chalcopyrite AgGaSe2 (I-42d), on the r2SCAN structure; G0W0 from PBE; theoretical least direct gap 1.36 eV [expt.: band gap = 1.8 eV (chalcopyrite, 298 K, direct)]
intermetallic Cr4RhIr3 (No. 51); DFT-r2SCAN; energy above hull 22 meV/atom
silver manganese sulfide (AgMn2S4) (No. 227); DFT-r2SCAN; universal anisotropy index 2.2
Ag2CdSiTe2Se2 (No. 42); r2SCAN+rVV10; rms displacement at 298 K (Si, a) 0.114 Å; rms displacement at 298 K (Si, b) 0.114 Å; rms displacement at 298 K (Si, c) 0.114 Å; rms displacement at 298 K (Te, a) 0.183 Å; rms displacement at 298 K (Te, b) 0.124 Å; rms displacement at 298 K (Te, c) 0.136 Å
Ba4AsS2 (Cmcm); DFT-HSE06; theoretical least direct gap 0.32 eV
HfO2 (Pca21), V on Hf's site; r2SCAN with HSE06 band edges (remark: further charges may be stable); transition level above valence band (+1/0) 2.17 eV; transition level below conduction band (+1/0) 3.91 eV; transition level above valence band (0/-1) 2.76 eV; transition level below conduction band (0/-1) 3.32 eV; transition level above valence band (-1/-2) 4.55 eV; transition level below conduction band (-1/-2) 1.53 eV
PKU-5 (Al4B6O15), interstitial B; DFT-HSE06 (remark: further charges may be stable); transition level above valence band (+3/+1) 2.78 eV; transition level above valence band (+1/0) 3.82 eV; transition level below conduction band (+1/0) 3.94 eV
Li2NiAlO4 (P2/m); r2SCAN+U; field gradient Vzz (Al) 0.62 ×10²¹ V/m²; field gradient's asymmetry (Al) 0.29; quadrupole coupling size (Al) 2.21 MHz; highest NQR line (Al) 0.651 MHz